Simulation summary

RPBE on r2SCAN geometries run on ZrB2 [P6/mmm], scandium diffusion by exchange with a vacancy, occupying the Zr lattice site, associated with a missing Zr atom (remark: the same calculation in r2SCAN missed its lab check; may not be converged with the cell's size) finished: extrinsic diffusion activation energy (fixed vacancy concentration) = 5.90 eV
ωB97M-V/SMD//B3LYP-D4 run on Si-H bond oxidation by HO2⁻ in water (Si cluster model Si(SiH3)3-H), 1 extra explicit H2O, 1 M etchant, multistep oxidation (remark: this method missed its lab check; probably too high, as this functional overestimates saddles with a long O-O bond; with so few waters the barrier may be far off) finished: gas-phase ΔEel part of the activation Gibbs energy at 25 °C = -86.4 kJ/mol, continuum solvation component of the Gibbs free energy barrier at 25 °C = 127.4 kJ/mol, ΔZPE term of the free-energy barrier ΔG‡ at 25 °C = -1.6 kJ/mol, thermal enthalpy term in the activation free energy at 25 °C = 1.8 kJ/mol, entropic contribution (−TΔS‡) to the Gibbs free energy of activation at 25 °C = 44.6 kJ/mol